Task: estimate the PBE result for Al2As2GaInSb2 in Fmm2.
Answer: E_f -0.24 eV atom⁻¹